Calculated properties

FeCo2Pb [Fm-3m] / PET-OMat-S (machine-learned potential) / isotropic shear modulus μ (Hill approximation) 25.94 GPa / Hill-averaged Young's modulus 73.18 GPa / elastic stiffness coefficient c11 149.9 GPa / elastic stiffness coefficient c12 128.9 GPa / elastic stiffness coefficient c44 46.78 GPa / Poisson's ratio νH in the Hill approximation 0.410
Al3P5Sb2 [I-4m2], external pressure of 3 GPa / DFT (LDA) (remark: without LO-TO splitting) / highest phonon wavenumber at q = 0 (without LO–TO splitting) 476 1/cm
AuBaBiCa [F-43m] / DFT-PBEsol (remark: without LO-TO splitting) / highest phonon wavenumber at q = 0 (without LO–TO splitting) 130 1/cm
AlF6Ta [Fm-3m] / WC (remark: doubtful) / electron band mass 3.75 m0
CuPt4 [I4/mmm] / r2SCAN+SOC / volume per atom 15 Å3/atom
Ce2O2S [P-3m1], using the Sm2O2S cell parameters / DFT-PBEsol (remark: without LO-TO splitting) / highest phonon wavenumber at q = 0 (without LO–TO splitting) 375 1/cm
Al3Ir2Y [P6/mmm] / DFT-PBEsol / compression modulus 154 GPa
B2 CoAl [Pm-3m], +2.4% shear strain between [110] and [001] / DFT-HSE06 / density of electronic states g(E) within roughly 0.2 eV on either side of the Fermi level 0.199 states/eV per atom / Fermi velocity averaged over the Fermi surface 3.574 10⁵ m/s / total energy per atom referenced to zero strain 3.411 meV/atom / shearing stress (τ) 4.112 GPa
CGe3Si4 [P-4m2] / GFN1-xTB (tight binding) / volume per atom 19 Å3/atom
K2Tl2Se3S [Fmm2] / PET-OMAD-S (machine-learned potential) / formation energy per atom -0.6 eV atom⁻¹
BiK2Na [F-43m] / DFT-r2SCAN / formation energy per atom -0.5 eV atom⁻¹
LiTaF6 [C2/m] / PBEsol+U (remark: doubtful) / electron band mass 6.84 m0
ordered Ge0.3Si0.7 [R3m], +1.5% (0001) biaxial strain, out-of-plane dimension fixed / DFT-r2SCAN / lowest q = 0 optical phonon frequency ν_opt (minus sign if imaginary) 66.31 1/cm
O2Si [Pna2_1] / DFT-PBEsol / lowest q = 0 optical phonon frequency ν_opt (minus sign if imaginary) 95.00 1/cm / orientation-averaged phonon thermal conductivity at 300 K 5.948 W m⁻¹ K⁻¹ / average κL at 300 K (isotopically pure) 5.957 W m⁻¹ K⁻¹ [lab value: O2Si (amorphous, fused quartz glass): thermal conductivity = 1.4 W/(m K)]
CuLaS3Sn [P2_1/m], +1% isotropic strain within the (001) plane / DFT-PBEsol / volume per atom 23 Å3/atom
GeZnZr2 [P4/mmm] / MACE-MPA-0 (machine-learned potential) / formation energy per atom -0.4 eV atom⁻¹
Ag2CdSe4Si [I-42m], -1% uniaxial deformation along [001] / DFT-PBEsol / total energy per atom referenced to zero strain 0.225 meV/atom / uniaxial stress (tension positive) -0.285 GPa
Na2SbScTe4 [P2/m] / DFT (LDA) / calculated minimum direct band gap 1.095 eV
MgRh3B [P63/mmc] / DFT-PBEsol / formation energy per atom -0.4 eV atom⁻¹
AgLaMo2O8 [I-4] / DFT-r2SCAN / calculated minimum direct band gap 2.881 eV
Ba3Bi2 [P-3m1] / HSE12s (remark: without LO-TO splitting) / highest phonon wavenumber at q = 0 (without LO–TO splitting) 95 1/cm
HfZr3Cu2 [P4mm] / DFT-PBEsol / lowest q = 0 optical phonon frequency ν_opt (minus sign if imaginary) 72.12 1/cm
Pd2PtTe3Se3 [R3] / DFT-r2SCAN / calculated density 8.316 g cm⁻³ / mean nearest-neighbour (NN) spacing 2.609 angstrom / a-axis lattice constant 6.789 angstrom / lattice constant c 15.42 angstrom / mean interatomic distance between palladium and its 6 nearest neighbouring atoms 2.632 angstrom / mean interatomic distance between platinum and its 6 nearest neighbouring atoms 2.617 angstrom
N6Nb2TiZr3 [C2/m] / DFT-HSE06 / formation energy per atom -1.6 eV atom⁻¹
Br6Mo [R-3] / rVV10 / volume per atom 29 Å3/atom
BrIIn2Se2 [Cm] / HSE06+D3 / calculated energy band gap 2.3 eV
NbW [Amm2] / DFT-PBEsol (remark: doubtful) / density of electronic states g(E) within roughly 0.2 eV on either side of the Fermi level 0.611 states/eV per atom
GaNTi2 [R3m], using the Ti2AlN cell parameters / MVS / calculated energy band gap 0.0 eV
AlGa3Sc2Zn4 [C222] / optB88-vdW / density of electronic states g(E) within roughly 0.2 eV on either side of the Fermi level 0.260 states/eV per atom
NTiV [P4/nmm] / PBEsol+DMFT / maximum long-time d-shell magnetic moment in the paramagnetic phase 0.144 Bohr magnetons / largest instantaneous d-shell magnetic moment 1.851 Bohr magnetons / QP mass enhancement 1.261
GaAl3SbAs3 [R3m] / SevenNet-l3i5 (machine-learned potential) (remark: without LO-TO splitting) / highest phonon wavenumber at q = 0 (without LO–TO splitting) 344 1/cm
MgPdPtSi [Pmmm], using the MgPtPdGe cell parameters / DFT-HSE06 / calculated energy band gap 0.0 eV